Q: What does r²SCAN give for ZnPt₂Si₂ [C2/m, no. 12]?
A: The density of states within about 0.2 eV of the Fermi energy is 0.265 states/eV per atom, the G_VRH is 64.51 GPa, the VRH-averaged elastic modulus E is 170.6 GPa, the VRH Poisson's ratio is 0.322, the longitudinal sound velocity vl (polycrystalline) is 4.821 km/s and the transverse sound velocity vt of the polycrystalline aggregate is 2.469 km/s.

Q: What does GGA-PBEsol give for MoV₂Ge₂Si₄ [C2, no. 5] (at 6 GPa)?
A: The density of states within about 0.2 eV of the Fermi energy is 0.495 states/eV per atom.

Q: What does r²SCAN give for Sn₃Zn₅La₂ [P4̄m2, no. 115]?
A: The density of states within about 0.2 eV of the Fermi energy is 0.217 states/eV per atom.

Q: What does GGA-PBEsol give for Al₃Ni₂ [I4/mmm, no. 139] (+1.2% uniaxial strain along [100])?
A: The density of states within about 0.2 eV of the Fermi energy is 0.266 states/eV per atom, the total energy per atom referenced to zero strain is 0.381 meV per atom and the uniaxial normal stress (compression negative) is 0.790 GPa.

Task: estimate the HSE result for orthorhombic tungsten monoboride (+2.4% biaxial strain in the (001) plane).
Answer: density of states within about 0.2 eV of the Fermi energy 0.355 states/eV per atom, Fermi-surface average of vF 7.564 10⁵ m/s, total energy per atom referenced to zero strain 24.45 meV per atom and mean in-plane stress (negative in compression) 14.96 GPa

Task: estimate the SOGGA result for Mg₂Cd₃Se₃Te₂ [R3m, no. 160] (at 4 GPa).
Answer: density of states within about 0.2 eV of the Fermi energy 0.150 states/eV per atom

Q: What does r²SCAN give for WZrCSi [R3m, no. 160]?
A: The density of states within about 0.2 eV of the Fermi energy is 0.252 states/eV per atom and the Fermi-surface average of vF is 3.237 10⁵ m/s.

Task: estimate the GGA-PBEsol result for Cu₂GeSTe₂ [Imm2, no. 44] (+0.75% shear strain between [100] and [010]).
Answer: density of states within about 0.2 eV of the Fermi energy 0.262 states/eV per atom, total energy per atom referenced to zero strain 0.075 meV per atom and shear stress 0.136 GPa

Task: estimate the r2SCAN+rVV10 result for L12 PbPd₃.
Answer: density of states within about 0.2 eV of the Fermi energy 0.324 states/eV per atom and Fermi-surface average of vF 2.331 10⁵ m/s

Task: estimate the v2-sregTM result for YFe2GeP [I4mm] (+2.4% uniaxial strain along [110], other dimensions held).
Answer: density of states within about 0.2 eV of the Fermi energy 0.530 states/eV per atom

Task: estimate the HSE result for AgNi₄La [F4̄3m, no. 216].
Answer: density of states within about 0.2 eV of the Fermi energy 0.537 states/eV per atom, G_VRH 50.18 GPa, VRH-averaged elastic modulus E 132.9 GPa, c11 183.3 GPa, c12 97.09 GPa and c44 55.55 GPa

Task: estimate the HSE result for orthorhombic SnTi₃ (+3.38% shear strain between [100] and [010]).
Answer: density of states within about 0.2 eV of the Fermi energy 0.589 states/eV per atom, total energy per atom referenced to zero strain 1.902 meV per atom and shear stress 0.858 GPa